Computed values

With r²SCAN+rVV10, we obtain for the reaction Co(CO)3(NO) → Co(CO)2(NO)* + CO on a-SiO2 (4.1 OH/nm²) (1.45 nm² cell) (remark: one patch of a glass that a learned potential made; the slab has a lower form) a d_TS(Co–O) of the bond formed in the reaction of 2.42 Å, a d_TS(Co–C) of the bond cleaved in the reaction of 2.87 Å, a lower bound on the imaginary frequency of the transition state of 53 1/cm and a zero-point vibrational energy (ZPVE) correction to the transition-state energy vs separated reactants of -0.06 eV.